## 5-layer stack of BN in Ab Bc Cb Bc Ab stacking, stacking listed bottom to top, anions in uppercase
HSE06 on r2SCAN+rVV10 geometries results
remark: not checked against measurements
CB edge position (M point) vs. top vacuum level: -1.179 eV
share of the CBM partial charge density in layer 1 from the bottom: 6 %
share of the CBM partial charge density in layer 2 from the bottom: 23 %
share of the CBM partial charge density in layer 3 from the bottom: 41 %
share of the CBM partial charge density in layer 4 from the bottom: 23 %
share of the CBM partial charge density in layer 5 from the bottom: 6 %

## 5-layer stack of MoS2 in AbA BcB CaC AcA CbC stacking, stacking listed bottom to top, anions in uppercase
HSE06 on r2SCAN+rVV10 geometries results
remark: not checked against measurements
EC(K) − E_vac,top: -4.368 eV
share of the CBM partial charge density in layer 1 from the bottom: 100 %
share of the CBM partial charge density in layer 2 from the bottom: 0.00 %
share of the CBM partial charge density in layer 3 from the bottom: 0.00 %
share of the CBM partial charge density in layer 4 from the bottom: 0.00 %
share of the CBM partial charge density in layer 5 from the bottom: 0.00 %

## few-layer WSe2 (5 layers, AbA CaC AcA CaC AbA stacking order), stacking listed bottom to top, anions in uppercase
r2SCAN+rVV10 results
remark: not checked against measurements
EC − E_vac,top at 0.53 of the Γ→K path: -3.886 eV
share of the CBM partial charge density in layer 1 from the bottom: 6 %
share of the CBM partial charge density in layer 2 from the bottom: 25 %
share of the CBM partial charge density in layer 3 from the bottom: 38 %
share of the CBM partial charge density in layer 4 from the bottom: 25 %
share of the CBM partial charge density in layer 5 from the bottom: 6 %